First-principles data

Formula	Space group	Case	Functional	Result
CaLaAgTe3	P21/m	(010) surface, 8.7 Å film	hybrid DFT (HSE06)	calculated smallest direct gap 1.779 eV
In6CuCo2Ni6	R-3, #148	-	PET-OMat-S (machine-learned potential)	formation energy 0.03 eV per atom